## regular Si-Si bond + N near the SiO2/Si(001) interface (model 3), 1.6 Å into the Si from interface 1
r²SCAN results
remark: one site in one model; the defect moves or rebonds away from this site; not checked against measurements
binding energy Eb referenced to an isolated N atom, positive for a bound state, with the defect charge unchanged at +1: 7.86 eV
BE relative to gas-phase atomic N (EF − EV = 0 in Si, positive = favorable binding): 6.64 eV
binding energy relative to an isolated N atom with the Fermi level at Si midgap (positive = bound): 6.26 eV